Simulation summary

DFT-LDA run on cubic Na3YCl6 (sodium yttrium chloride) (space group Fm-3m) finished: calculated E_gap = 3.6 eV
TPSS run on tetragonal CaCu2P2 (space group I4/mmm) finished: calculated E_gap = 0.0 eV